DFT results

formula  case  theory  remark  initial-state average ICOHP of the back bonds to As left unbroken, for surface Ga that gains 1 added Br neighbors [eV]  post-modification mean ICOHP of surviving back bonds to As at surface Ga bonded to 1 added Br [eV]
Br adsorbed on clean GaAs(110), coverage 4.4 nm⁻²  1.35 nm^2 surface supercell  r2SCAN+rVV10  a rebuilt layer, which a real surface needn't reach; from a provisional projection  -5.17  -4.79